{"formula": "Pb₃Si₂C", "sg": "I4̄m2", "xc": "PW91", "DOS within ~0.2 eV of E_F [states/eV per atom]": 0.208}
{"formula": "rock-salt titanium mononitride", "sg": "Fm3̄m", "case": "(001) face, t_film = 6.3 Å", "xc": "LDA", "DOS within ~0.2 eV of E_F [states/eV per atom]": 0.383}
{"formula": "C54-titanium disilicide", "case": "(010) face, t_film = 4.1 Å", "xc": "AM05", "DOS within ~0.2 eV of E_F [states/eV per atom]": 0.775}
{"formula": "Ta₃CN₂", "sg": "Amm2", "case": "(010) face, t_film = 4.6 Å", "xc": "PBEsol", "DOS within ~0.2 eV of E_F [states/eV per atom]": 1.007}
{"formula": "Ba₂AlAs", "case": "(010) surface slab, ~8 Å thick, indexed on the ordered crystal's axes, outermost Al replaced by Sn", "xc": "LDA", "DOS within ~0.2 eV of E_F [states/eV per atom]": 0.774}
{"formula": "LaAlGe (lanthanum aluminum germanide)", "sg": "I4₁md", "xc": "LDA", "remark": "doubtful", "DOS within ~0.2 eV of E_F [states/eV per atom]": 0.173}
{"formula": "PtNiSi₂", "sg": "Pmc2₁", "case": "(010) face, t_film = 17.6 Å", "xc": "r2SCAN", "DOS within ~0.2 eV of E_F [states/eV per atom]": 0.408}
{"formula": "LaB₆ (lanthanum hexaboride)", "sg": "Pm3̄m", "case": "(111) face, t_film = 7.2 Å", "xc": "PBEsol", "remark": "doubtful", "DOS within ~0.2 eV of E_F [states/eV per atom]": 0.112}
{"formula": "RhCuAl4", "sg": "I422", "case": "(100) surface, 12.0 Å film", "xc": "LDA", "DOS within ~0.2 eV of E_F [states/eV per atom]": 0.447}
{"formula": "RuO₂ (ruthenium oxide)", "sg": "P4₂/mnm", "case": "(001) face, t_film = 6.2 Å", "xc": "PBE", "DOS within ~0.2 eV of E_F [states/eV per atom]": 0.562}
{"formula": "Nb (niobium metal)", "case": "(111) surface slab, thickness: approx. 8 Å", "xc": "PBE", "DOS within ~0.2 eV of E_F [states/eV per atom]": 1.296}
{"formula": "ZrTaSi₄", "sg": "F222", "case": "(110) face, t_film = 6.4 Å", "xc": "PBEsol", "DOS within ~0.2 eV of E_F [states/eV per atom]": 0.581}
{"formula": "delta′-LiAl₃", "case": "(111) face, t_film = 20.9 Å", "xc": "PBE+D3(BJ)", "DOS within ~0.2 eV of E_F [states/eV per atom]": 0.393}
{"formula": "Mg₃Au", "sg": "P6₃/mmc", "case": "(0001) face, t_film = 4.2 Å", "xc": "revPBE+D3(BJ)", "DOS within ~0.2 eV of E_F [states/eV per atom]": 0.411}
{"formula": "ZrFePdSi2", "sg": "I-4m2", "case": "(100) surface, 7.7 Å film", "xc": "PBE", "remark": "doubtful", "DOS within ~0.2 eV of E_F [states/eV per atom]": 0.864}
{"formula": "ScCu₂N₂Cl", "sg": "P6̄m2", "case": "(112̄0) face, t_film = 4.8 Å", "xc": "PBEsol", "DOS within ~0.2 eV of E_F [states/eV per atom]": 0.762}